Compound, Space group, experimental value, Functional, Result
Si2O3(OH)2·3H2O, "P1, #1", H4SiO4 (phase not stated): formation enthalpy = -1481.1 kJ/mol (298 K), r2SCAN meta-GGA, formation energy -1.68 eV per atom
Sr3N2Te, R3c, -, r2SCAN meta-GGA, density 4.46 g/cm³; energy above competing phases 310 meV/atom; cohesive energy 3.73 eV/atom